Computed values

formula, functional, remark, effective workfunction Φ_eff [eV]
Co3Os/a-HfSiO4 interface, DFT-r2SCAN, a learned potential made the glass; this method failed a lab check: effective work function on HfO₂, 4.476
"crystalline NbC/a-ZrO2 interface, with 7 interfacial O atoms per nm²", DFT-r2SCAN, a learned potential made the glass; this method failed its lab check, 4.048
crystalline MoTiN2 on amorphous ZrO2 with 7 O/nm² between them, DFT-r2SCAN, a learned potential made the glass; this method failed its lab check, 5.410
"crystalline NiRh/a-HfO2 interface, with 7 interfacial O atoms per nm²", DFT-r2SCAN, a learned potential made the glass; this method failed its lab check, 5.772